r2SCAN molecular dynamics run on (101) face of α-cristobalite SiO2, hydroxylated with 4.9 single silanols per nm², then loaded with 2.5 HCl per nm², one impact of a neutral 50 eV Ar atom, incident along the normal, aimed at a point 0.1 Å from the highest Si atom, on a line that passes 1.16 Å from H 0.5 Å above the top and 0.81 Å from O 0.1 Å below the top, slab at 0 K, depths below the host's highest atom, negative above it (remark: one trajectory, not a mean) finished: kinetic energy (KE) of the substrate atoms at a simulation time of 22.9 fs = 11.96 eV, kinetic energy (KE) of the substrate atoms at a simulation time of 28.7 fs = 21.50 eV, kinetic energy (KE) of the substrate atoms at a simulation time of 75.3 fs = 15.18 eV, kinetic energy (KE) of the substrate atoms at a simulation time of 126.3 fs = 13.78 eV, kinetic energy (KE) of the substrate atoms at a simulation time of 180.5 fs = 13.04 eV, kinetic energy (KE) of the substrate atoms at a simulation time of 254.9 fs = 8.06 eV